Computed values

PBE gives Co4Al3Fe [Im-3m] a bulk modulus B_0 of 186 GPa.

MACE-MPA-0 (machine-learned potential) gives BiSi2TaO8 [I-4m2] a bulk modulus B_0 of 192 GPa.

SevenNet-l3i5 (machine-learned potential) predicts that SnAl3Li4Sr4 [P3m1] has a bulk modulus B_0 of 23 GPa.

EAM (force field) gives Fe6Co4NiPt [C2/m] (remark: doubtful: it relaxed to a cell whose proportions differ from the given one's by over 8%) a bulk modulus B_0 of 199 GPa.

PET-OMAD-S (machine-learned potential) predicts that Ga3PAsSb [Cm] has a bulk modulus B_0 of 61 GPa.

PBEsol predicts that SnHfZn2O6 [R3] has a bulk modulus B_0 of 185 GPa.

PBEsol predicts that ordered Mg0.25Zn0.5Cd0.25O [Pm] has a bulk modulus B_0 of 126 GPa.

PBE gives ordered Ge2Sn0.5Si0.5N4 [P1] a bulk modulus B_0 of 175 GPa.

PET-MAD-S 1.6 (machine-learned potential) gives ordered Si0.75Ge0.25 [Fmm2] a bulk modulus B_0 of 77 GPa.

r2SCAN gives MgZnO2 [P4/mmm] a bulk modulus B_0 of 179 GPa.

MACE-MPA-0 (machine-learned potential) predicts that ordered In0.5Ga0.5Al2ScO6 [P-1] has a bulk modulus B_0 of 142 GPa.

PBE predicts that ordered HfSi0.5Ge0.5O4 [Cmmm] has a bulk modulus B_0 of 220 GPa.

PBE gives YScAlN3 [C2/c] a bulk modulus B_0 of 180 GPa.

PBEsol predicts that GaVC2 [P63mc] has a bulk modulus B_0 of 173 GPa.

r2SCAN predicts that Ge7C [P-43m] has a bulk modulus B_0 of 85 GPa.

MACE-MPA-0 (machine-learned potential) gives SnSiGeO6 [P1] a bulk modulus B_0 of 30 GPa.

MACE-MPA-0 (machine-learned potential) predicts that GaBAsN [Cm] has a bulk modulus B_0 of 93 GPa.

MACE-MPA-0 (machine-learned potential) predicts that ordered Mg0.2Zn0.8O [Cm] has a bulk modulus B_0 of 127 GPa.

PBE gives ordered Sr0.375Ca0.625 [I4/mmm] a bulk modulus B_0 of 15 GPa.

PBEsol gives LuYB4C4 [P4/m] a bulk modulus B_0 of 190 GPa.

PBE gives TaNbTe8 [P422] a bulk modulus B_0 of 34 GPa.

PET-OMat-S (machine-learned potential) predicts that Al4In2AsP5 [P3m1] has a bulk modulus B_0 of 71 GPa.

SevenNet-l3i5 (machine-learned potential) predicts that K3S2O [P3] has a bulk modulus B_0 of 26 GPa.

PBEsol predicts that Si3GeCSn [P1] has a bulk modulus B_0 of 97 GPa.